Computed values

B3LYP-D4/C-PCM with 12 explicit outer waters gives [Si(H2SiO4)(H3SiO4)(OH)2]⁻ in aqueous solution (tetrahedral, singlet, ligand bound by 2 O, protonated at O ×5; ligand, in any protonation state: silicate) an average distance from silicon to the oxygen donor atoms of the ligand of 1.627 Å, an average Si–O distance to the hydroxo ligands of 1.631 Å, a number of solute–outer water hydrogen bonds with the solute as donor of 6 and a number of hydrogen bonds donated to the solute by outer-shell water molecules of 8.